Computed values

We ran r²SCAN+rVV10 on K2LuTe2Cl (P63/mmc) and found that its E_form is -1.8 eV/atom.
We ran r²SCAN+rVV10 on Ni2MnS3 (P6_3/mmc) and found that its E_form is -0.7 eV/atom.